DFT results

Q: What does DFT (PBE) give for Mo2FeB [Cmcm, orthorhombic]?
A: The ρ is 9.01 g cm⁻³, the E_hull (compound itself excluded from the hull) is 218 meV per atom, the E_coh per atom is 6.03 eV/atom and the density of states at the Fermi level is 0.68 per eV per atom.

Task: estimate the HSE06 hybrid DFT result for TlLuF6 [P-6m2, hexagonal].
Answer: calculated bandgap 3.84 eV

Q: What does r²SCAN+rVV10 give for Cs2InAsCl6 [Fm-3m] (gap: own, wavelength: 589, thickness: 500)?
A: The Δn at 589 nm is 0.000.

Q: What does r2SCAN meta-GGA give for Li2La2Co15 [R-3m, rhombohedral]?
A: The ρ is 7.66 g cm⁻³, the E_hull (compound itself excluded from the hull) is 43 meV per atom, the E_coh per atom is 4.28 eV/atom and the density of states at the Fermi level is 0.77 per eV per atom.